When Hf(NO3)4 adsorbed on a full inhibitor layer of (dimethylamino)trimethylsilane (bound by SiMe3(NMe2) + H* → SiC3H9* + C2H7N; 2.5 per nm²), less one molecule per cell, on non-crystalline HfO₂ with 6.7 surface OH groups per square nanometer (10 Pa gas pressure, 1.19 nm² cell) is calculated with transition-state theory on ωB97M-V//r2SCAN+rVV10 (remark: not checked against measurements; one patch of a glass that a learned potential made; with estimated vibrations), the common logarithm of the fraction of sites occupied by the intact molecule at equilibrium at 250 °C, disregarding reactions is 0.0.